DFT results

Task: estimate the DFT-PBEsol result for a single B adatom on Hf(0001).
Answer: shortest adatom–Hf bond length at the saddle point of the hop with the lowest activation energy 2.21 angstrom, height h at the TS of the most favorable hop, above the top atom of the clean surface 1.11 angstrom and adatom spin moment magnitude (Hirshfeld) at the lowest-barrier hopping saddle point 0.00 Bohr magnetons